amorphous InGaZnO4 generated with a cooling rate of 270 K/ps, O atom (bonded to 2 In and 1 Zn; 3.05 Å from the defect) at interstitial H (charge +1; as a hydroxyl; nearest metals Zn at 2.5 Å, In at 2.8 Å, In at 2.8 Å, Ga at 3.0 Å and In at 3.1 Å); LAK on r²SCAN geometries (remark: such values missed their lab check; a learned potential made the glass); C_Q(¹⁷O): 5.27 MHz